First-principles data

We ran r2SCAN on Ca2NbN3 (space group Cmc21, #36) (T = 300 K) and found that its median free path (heat carriers) is 68 nm, its median speed (heat carriers) is 3.9 km/s and its median lifetime (heat carriers) is 15 ps.
When CuGePS (space group R3m) (at 600 K) is calculated with r2SCAN, the median free path (heat carriers) is 77 nm, the median speed (heat carriers) is 2.9 km/s and the median lifetime (heat carriers) is 21 ps.
When CaCuAs (space group P63/mmc, #194) (T = 600 K) is calculated with r2SCAN, the median free path (heat carriers) is 11 nm, the median speed (heat carriers) is 2.7 km/s and the median lifetime (heat carriers) is 3.4 ps.
We ran r2SCAN+rVV10 on MgIn2SnAs4 (space group I-42m) (at 300 K) and found that its median free path (heat carriers) is 260 nm, its median speed (heat carriers) is 2.1 km/s and its median lifetime (heat carriers) is 110 ps.
We ran r2SCAN+rVV10 on BaSb2F12 (space group P-1, #2) (T = 300 K) and found that its median free path (heat carriers) is 5.7 nm, its median speed (heat carriers) is 1.6 km/s and its median lifetime (heat carriers) is 3.4 ps.
We ran r2SCAN on BaRuTeO6 (space group P312) (at 300 K) and found that its median free path (heat carriers) is 23 nm, its median speed (heat carriers) is 2.5 km/s and its median lifetime (heat carriers) is 11 ps.
We ran r2SCAN+U on Fe3TeO8 (space group P2) (at 600 K) and found that its median free path (heat carriers) is 19 nm, its median speed (heat carriers) is 3.7 km/s and its median lifetime (heat carriers) is 4.5 ps.
We ran r2SCAN+rVV10 on MgBeSn2As4 (space group I-4) (at 600 K) and found that its median free path (heat carriers) is 92 nm, its median speed (heat carriers) is 2.2 km/s and its median lifetime (heat carriers) is 37 ps.
When La3Bi5O12 (space group I-43m, #217) (T = 300 K) is calculated with r2SCAN, the median free path (heat carriers) is 63 nm, the median speed (heat carriers) is 2.1 km/s and the median lifetime (heat carriers) is 22 ps.
We ran r2SCAN+rVV10 on InSe (space group Pnnm) (at 600 K) and found that its median free path (heat carriers) is 24 nm, its median speed (heat carriers) is 1.8 km/s and its median lifetime (heat carriers) is 13 ps.
When FeB2 (space group Pnma, #62) (T = 600 K) is calculated with r2SCAN, the median free path (heat carriers) is 27 nm, the median speed (heat carriers) is 5.9 km/s and the median lifetime (heat carriers) is 4.2 ps.
When σ-Nb2Al (T = 600 K) is calculated with r2SCAN, the median free path (heat carriers) is 48 nm, the median speed (heat carriers) is 3.4 km/s and the median lifetime (heat carriers) is 14 ps.
When inverse spinel NiIn2S4 (space group Imma, #74) (T = 300 K) is calculated with r2SCAN, the median free path (heat carriers) is 170 nm, the median speed (heat carriers) is 2.9 km/s and the median lifetime (heat carriers) is 47 ps.
We ran r2SCAN on DyGaO3 (space group Pnma, #62) (T = 300 K) and found that its median free path (heat carriers) is 59 nm, its median speed (heat carriers) is 3.0 km/s and its median lifetime (heat carriers) is 16 ps.
When Ca3Cu2O4Cl2 (space group I4/mmm, #139) (T = 300 K) is calculated with r2SCAN, the median free path (heat carriers) is 4.9 nm, the median speed (heat carriers) is 3.0 km/s and the median lifetime (heat carriers) is 2.0 ps.
We ran r2SCAN on CeScS3 (space group Pnma, #62) (T = 300 K) and found that its median free path (heat carriers) is 29 nm, its median speed (heat carriers) is 2.4 km/s and its median lifetime (heat carriers) is 10 ps.